## Rh<sub>2</sub>TaTi<sub>3</sub> (P4/mmm)
r²SCAN results
unscreened plasma energy of the conduction electrons: 4.33 eV
lowest of the three principal unscreened plasma energies: 2.37 eV
first (lowest) plasmon energy: 12.48 eV
quasi-static Q<sub>LSPR</sub> (−ε<sub>1</sub>/ε<sub>2</sub>) at 633 nm: 0.05
fraction of incident sunlight absorbed by an opaque specimen: 39 %
luminous transmittance T<sub>lum</sub> for a 10 nm thin film: 25 %

## CuNi<sub>3</sub> (Pmm2)
r²SCAN results
unscreened plasma energy of the conduction electrons: 6.15 eV
lowest of the three principal unscreened plasma energies: 5.82 eV
quasi-static Q<sub>LSPR</sub> (−ε<sub>1</sub>/ε<sub>2</sub>) at 633 nm: 0.74
fraction of incident sunlight absorbed by an opaque specimen: 28 %
luminous transmittance T<sub>lum</sub> for a 10 nm thin film: 23 %
spectral extent of optical hyperbolicity: 0.00 eV

## SnIrCa (P-62m)
r²SCAN results
unscreened plasma energy of the conduction electrons: 3.07 eV
lowest of the three principal unscreened plasma energies: 2.36 eV
first (lowest) plasmon energy: 13.65 eV
quasi-static Q<sub>LSPR</sub> (−ε<sub>1</sub>/ε<sub>2</sub>) at 633 nm: 0.19
fraction of incident sunlight absorbed by an opaque specimen: 41 %
luminous transmittance T<sub>lum</sub> for a 10 nm thin film: 25 %

## Bi<sub>2</sub>AuPd (P-3m1)
r²SCAN results
unscreened plasma energy of the conduction electrons: 6.29 eV
lowest of the three principal unscreened plasma energies: 5.29 eV
first (lowest) plasmon energy: 12.12 eV
quasi-static Q<sub>LSPR</sub> (−ε<sub>1</sub>/ε<sub>2</sub>) at 633 nm: 0.80
fraction of incident sunlight absorbed by an opaque specimen: 28 %
luminous transmittance T<sub>lum</sub> for a 10 nm thin film: 24 %

## NdAuGe (P63mc)
r²SCAN results
unscreened plasma energy of the conduction electrons: 2.07 eV
lowest of the three principal unscreened plasma energies: 1.46 eV
first (lowest) plasmon energy: 13.08 eV
quasi-static Q<sub>LSPR</sub> (−ε<sub>1</sub>/ε<sub>2</sub>) at 633 nm: 0.31
fraction of incident sunlight absorbed by an opaque specimen: 45 %
luminous transmittance T<sub>lum</sub> for a 10 nm thin film: 27 %

## Zn<sub>4</sub>Ag<sub>4</sub>Sr<sub>3</sub> (Immm)
r²SCAN results
unscreened plasma energy of the conduction electrons: 4.75 eV
lowest of the three principal unscreened plasma energies: 4.48 eV
first (lowest) plasmon energy: 4.66 eV
spectral width of the transmission window above the plasmon: 0.00 eV
quasi-static Q<sub>LSPR</sub> (−ε<sub>1</sub>/ε<sub>2</sub>) at 633 nm: 1.4
fraction of incident sunlight absorbed by an opaque specimen: 24 %

## Ga<sub>2</sub>AuCuY (P4/nmm)
r²SCAN results
unscreened plasma energy of the conduction electrons: 5.92 eV
lowest of the three principal unscreened plasma energies: 5.47 eV
first (lowest) plasmon energy: 13.19 eV
quasi-static Q<sub>LSPR</sub> (−ε<sub>1</sub>/ε<sub>2</sub>) at 633 nm: 0.72
fraction of incident sunlight absorbed by an opaque specimen: 35 %
luminous transmittance T<sub>lum</sub> for a 10 nm thin film: 33 %

## Pd3Au4Bi (Immm)
r²SCAN results
unscreened plasma energy of the conduction electrons: 5.41 eV
lowest of the three principal unscreened plasma energies: 4.77 eV
quasi-static Q<sub>LSPR</sub> (−ε<sub>1</sub>/ε<sub>2</sub>) at 633 nm: 0.44
fraction of incident sunlight absorbed by an opaque specimen: 35 %
luminous transmittance T<sub>lum</sub> for a 10 nm thin film: 28 %
spectral extent of optical hyperbolicity: 0.00 eV

## Ni<sub>9</sub>TiSb<sub>2</sub> (P4/mmm)
r²SCAN results
unscreened plasma energy of the conduction electrons: 2.71 eV
lowest of the three principal unscreened plasma energies: 1.81 eV
first (lowest) plasmon energy: 16.35 eV
quasi-static Q<sub>LSPR</sub> (−ε<sub>1</sub>/ε<sub>2</sub>) at 633 nm: 0.26
fraction of incident sunlight absorbed by an opaque specimen: 39 %
luminous transmittance T<sub>lum</sub> for a 10 nm thin film: 21 %

## LaGeF (Cmcm)
r²SCAN results
unscreened plasma energy of the conduction electrons: 1.89 eV
lowest of the three principal unscreened plasma energies: 0.54 eV
first (lowest) plasmon energy: 0.60 eV
spectral width of the transmission window above the plasmon: 0.00 eV
fraction of incident sunlight absorbed by an opaque specimen: 63 %
luminous transmittance T<sub>lum</sub> for a 10 nm thin film: 36 %

## IrRh<sub>2</sub>Hf (P4/mmm)
r²SCAN results
unscreened plasma energy of the conduction electrons: 6.19 eV
lowest of the three principal unscreened plasma energies: 5.98 eV
first (lowest) plasmon energy: 19.35 eV
quasi-static Q<sub>LSPR</sub> (−ε<sub>1</sub>/ε<sub>2</sub>) at 633 nm: 0.30
fraction of incident sunlight absorbed by an opaque specimen: 37 %
luminous transmittance T<sub>lum</sub> for a 10 nm thin film: 29 %

## TmNi₄B (P6/mmm)
r²SCAN results
unscreened plasma energy of the conduction electrons: 3.77 eV
lowest of the three principal unscreened plasma energies: 2.97 eV
first (lowest) plasmon energy: 14.99 eV
quasi-static Q<sub>LSPR</sub> (−ε<sub>1</sub>/ε<sub>2</sub>) at 633 nm: 0.20
fraction of incident sunlight absorbed by an opaque specimen: 36 %
luminous transmittance T<sub>lum</sub> for a 10 nm thin film: 20 %

## Ni<sub>12</sub>Hf<sub>3</sub>Sc (P4/mmm)
r²SCAN results
unscreened plasma energy of the conduction electrons: 3.07 eV
lowest of the three principal unscreened plasma energies: 2.98 eV
first (lowest) plasmon energy: 15.25 eV
fraction of incident sunlight absorbed by an opaque specimen: 42 %
luminous transmittance T<sub>lum</sub> for a 10 nm thin film: 10 %
spectral extent of optical hyperbolicity: 0.00 eV

## Nb<sub>6</sub>TaHf (Amm2)
r²SCAN results
unscreened plasma energy of the conduction electrons: 5.99 eV
lowest of the three principal unscreened plasma energies: 5.59 eV
first (lowest) plasmon energy: 10.74 eV
quasi-static Q<sub>LSPR</sub> (−ε<sub>1</sub>/ε<sub>2</sub>) at 633 nm: 0.52
fraction of incident sunlight absorbed by an opaque specimen: 31 %
luminous transmittance T<sub>lum</sub> for a 10 nm thin film: 30 %

## MoSc<sub>2</sub>C<sub>2</sub> (C2/c)
r²SCAN results
unscreened plasma energy of the conduction electrons: 3.02 eV
lowest of the three principal unscreened plasma energies: 2.69 eV
first (lowest) plasmon energy: 16.69 eV
fraction of incident sunlight absorbed by an opaque specimen: 52 %
luminous transmittance T<sub>lum</sub> for a 10 nm thin film: 43 %
spectral extent of optical hyperbolicity: 0.00 eV

## Mo<sub>4</sub>W<sub>3</sub>Nb (Pmmm)
r²SCAN results
unscreened plasma energy of the conduction electrons: 7.34 eV
lowest of the three principal unscreened plasma energies: 7.25 eV
first (lowest) plasmon energy: 15.28 eV
quasi-static Q<sub>LSPR</sub> (−ε<sub>1</sub>/ε<sub>2</sub>) at 633 nm: 0.07
fraction of incident sunlight absorbed by an opaque specimen: 36 %
luminous transmittance T<sub>lum</sub> for a 10 nm thin film: 18 %

## Sr2Ir4InSn3 (P-4m2)
r²SCAN results
unscreened plasma energy of the conduction electrons: 3.60 eV
lowest of the three principal unscreened plasma energies: 2.80 eV
first (lowest) plasmon energy: 12.75 eV
quasi-static Q<sub>LSPR</sub> (−ε<sub>1</sub>/ε<sub>2</sub>) at 633 nm: 0.22
fraction of incident sunlight absorbed by an opaque specimen: 41 %
luminous transmittance T<sub>lum</sub> for a 10 nm thin film: 29 %

## SnPt<sub>4</sub>Ca<sub>2</sub>Sb<sub>3</sub> (P-4m2)
r²SCAN results
unscreened plasma energy of the conduction electrons: 4.70 eV
lowest of the three principal unscreened plasma energies: 4.05 eV
first (lowest) plasmon energy: 13.54 eV
quasi-static Q<sub>LSPR</sub> (−ε<sub>1</sub>/ε<sub>2</sub>) at 633 nm: 0.33
fraction of incident sunlight absorbed by an opaque specimen: 42 %
luminous transmittance T<sub>lum</sub> for a 10 nm thin film: 40 %

## Al<sub>2</sub>Ni<sub>4</sub>La<sub>3</sub> (C2/m)
r²SCAN results
unscreened plasma energy of the conduction electrons: 2.92 eV
lowest of the three principal unscreened plasma energies: 2.48 eV
first (lowest) plasmon energy: 12.39 eV
quasi-static Q<sub>LSPR</sub> (−ε<sub>1</sub>/ε<sub>2</sub>) at 633 nm: 0.16
fraction of incident sunlight absorbed by an opaque specimen: 40 %
luminous transmittance T<sub>lum</sub> for a 10 nm thin film: 25 %

## Al<sub>4</sub>IrCo<sub>2</sub> (R-3m)
r²SCAN results
unscreened plasma energy of the conduction electrons: 3.44 eV
first (lowest) plasmon energy: 20.11 eV
quasi-static Q<sub>LSPR</sub> (−ε<sub>1</sub>/ε<sub>2</sub>) at 633 nm: 0.15
fraction of incident sunlight absorbed by an opaque specimen: 43 %
luminous transmittance T<sub>lum</sub> for a 10 nm thin film: 35 %
average interband ε₂ between 800 and 2500 nm: 41

## MgCo2Sn4 (R-3m)
r²SCAN results
unscreened plasma energy of the conduction electrons: 4.63 eV
lowest of the three principal unscreened plasma energies: 2.44 eV
first (lowest) plasmon energy: 14.97 eV
fraction of incident sunlight absorbed by an opaque specimen: 44 %
luminous transmittance T<sub>lum</sub> for a 10 nm thin film: 29 %
spectral extent of optical hyperbolicity: 0.00 eV

## Pd<sub>2</sub>CaSr<sub>2</sub> (P4/mbm)
r²SCAN results
unscreened plasma energy of the conduction electrons: 1.62 eV
first (lowest) plasmon energy: 6.74 eV
quasi-static Q<sub>LSPR</sub> (−ε<sub>1</sub>/ε<sub>2</sub>) at 633 nm: 0.25
fraction of incident sunlight absorbed by an opaque specimen: 45 %
luminous transmittance T<sub>lum</sub> for a 10 nm thin film: 36 %
spectral extent of optical hyperbolicity: 0.00 eV

## SnGa<sub>2</sub>Au<sub>2</sub> (P6<sub>3</sub>/mmc)
r²SCAN results
unscreened plasma energy of the conduction electrons: 6.50 eV
lowest of the three principal unscreened plasma energies: 4.68 eV
first (lowest) plasmon energy: 13.59 eV
quasi-static Q<sub>LSPR</sub> (−ε<sub>1</sub>/ε<sub>2</sub>) at 633 nm: 0.57
fraction of incident sunlight absorbed by an opaque specimen: 25 %
luminous transmittance T<sub>lum</sub> for a 10 nm thin film: 13 %

## AgFe<sub>2</sub>Ti<sub>3</sub> (P4/mmm)
r²SCAN results
unscreened plasma energy of the conduction electrons: 3.62 eV
lowest of the three principal unscreened plasma energies: 1.33 eV
first (lowest) plasmon energy: 13.78 eV
quasi-static Q<sub>LSPR</sub> (−ε<sub>1</sub>/ε<sub>2</sub>) at 633 nm: 0.11
fraction of incident sunlight absorbed by an opaque specimen: 42 %
luminous transmittance T<sub>lum</sub> for a 10 nm thin film: 25 %